{"compound": "LaYSi", "space_group": "I4/mmm, no. 139", "method": "DFT (PBEsol)", "near-Fermi-level density of states (DOS, window half-width ≈ 0.2 eV) [states/eV per atom]": 1.292, "Voigt–Reuss–Hill shear modulus [GPa]": 20.95, "Hill Young's modulus E_H [GPa]": 56.25, "C11 [GPa]": 92.51, "C12 [GPa]": 38.99, "C13 [GPa]": 35.96}